Simulation summary

## LaY3Hf4O14 (space group R-3m)
HSE06 results
calculated bandgap energy: 5.22 eV

## orthorhombic Mg2AlSbN4 (space group Pmn21), +1.5% [001] uniaxial strain
DD-PBE0 results
calculated bandgap energy: 3.32 eV

## CoGa2O6 (space group Pnnm)
PBEsol results
calculated bandgap energy: 0.00 eV

## tetragonal Mg2SnSiN4 (space group I-42m)
DD-r2SCANH results
calculated bandgap energy: 3.29 eV

## orthorhombic HfRh5 (space group Cmmm), (001) biaxial strain, ε = +1%
HSE06 results
calculated bandgap energy: 0.00 eV

## orthorhombic Ti2N2S (space group Cmc21), uniaxially strained by +2% along [001], zero transverse strain
GW (G₀W₀@r2SCAN) results
remark: doubtful: the step to a band edge, which was taken from another method's bands, may not hold here
calculated bandgap energy: 2.65 eV

## tetragonal CdSn4Se5 (space group I4/m), under 4.5 GPa pressure
LAK results
calculated bandgap energy: 0.20 eV

## trigonal NbPt4S6Se4 (space group P3m1)
OFR2 results
calculated bandgap energy: 0.00 eV

## Al6Si5 (space group R-3c), at 5 GPa
vdW-DF3-opt2 results
calculated bandgap energy: 0.52 eV

## monoclinic C2H2N6O4 (space group P21/c), under 1.5 GPa pressure
LDA results
calculated bandgap energy: 2.73 eV

## rhombohedral Ag3NO3Se (space group R3c), +1.5% [1-100] uniaxial strain
r2SCAN results
calculated bandgap energy: 0.89 eV

## hexagonal WMo2Ru3 (space group P-6m2)
SCAN results
calculated bandgap energy: 0.00 eV